| Crystal | System | Method | Remark | Result |
|---|---|---|---|---|
| free-standing 2H-WSe₂ monolayer with an Pt interstitial inside the layer | - | HSE06 hybrid DFT | the same atoms are lower as another defect; such sites, shapes and spins missed their lab check | net spin moment (charge +1) 1 μB; distance from the Pt atom to its nearest neighbour, Se (charge +1) 2.29 Å; height of the Pt atom above the sheet's outer atomic plane (charge +1) 0.08 Å; Bader charge of the Pt atom (charge +1) -0.52 e; net spin moment (charge 0) 0.0 μB; distance from the Pt atom to its nearest neighbour, Se (charge 0) 2.33 Å |
| F added to a threefold-coordinated Si atom (bonded to three C) near the 4H-SiC(112̄0)–SiO₂ interface | 0.8 Å into the 4H-SiC from interface 1 | HSE06 hybrid DFT | one site in one model | net spin moment (charge state +2) 0.00 μB; length of the F atom's shortest bond, to Si (charge state +2) 1.574 Å; intrinsic atomic orbital (IAO) charge of the F atom (charge state +2) -0.50 e |
| Si dangling bond (backed by three Si) with added SH near the interface of HfO2 on Si(001) | 0.6 Å beneath the top (001) surface of Si in contact with HfO₂, interface 1 | HSE06 hybrid DFT | one site in one model | net spin moment (charge state 0) 0.00 μB |
| a regular Si-Si bond near the interface of SiO2 on Si(001) (model 3) | 1.6 Å into the Si from interface 1, at a site bonded to 1 O + 3 Si | HSE06 hybrid DFT | one site in one model | net spin moment (charge state +2) 0.00 μB; shortest distance across the vacancy, Si-Si (charge state +2) 3.21 Å |
| an As dangling bond (backed by one As, one Ga and one In) with added H near the interface of Al2O3 on As-terminated In0.5Ga0.5As(001) | 1.3 Å into the In0.5Ga0.5As from interface 2, the lower As-terminated (001) face of In0.5Ga0.5As against Al2O3 | HSE06 hybrid DFT | one site in one model | net spin moment (charge state 0) 0.00 μB |
| H_i near the a-HfO₂/a-InGaZn₄O₇ interface | 1.8 Å from interface 1 in a-HfO₂, bonded to 1 O for q = +1 and to 1 Ga + 1 Zn for q = -1 | HSE06 hybrid DFT | one site in one model | net spin moment (charge state +1) 0.00 μB; length of the H atom's shortest bond, to O (charge state +1) 0.989 Å; intrinsic atomic orbital (IAO) charge of the H atom (charge state +1) 0.35 e |
| Al on Te's site in free-standing monolayer 2H-MoTe2 | - | HSE06 hybrid DFT | the spin is unsure; such sites, shapes and spins missed their lab check | net spin moment (charge +1) 2 μB |
| defect complex of W_Ga and H near the interface of amorphous SiO₂ on amorphous InGaZnO₄ | a-InGaZnO₄ side of interface 1, d = 6.1 Å | HSE06 hybrid DFT | one site in one model; the passivant doesn't stay bonded at the defect | net spin moment (charge state +3) 1 μB; largest Hirshfeld spin of one atom, on W (charge state +3) 0.72 μB |